HSE06+BSE gives wurtzite AlN (P63mc) (+1.5% shear strain between [1-100] and [11-20]) a n(589 nm) with excitonic effects of 2.226. Experiment gives unstrained AlN (P63mc) a refractive index of 2.15 (at 413.3 nm).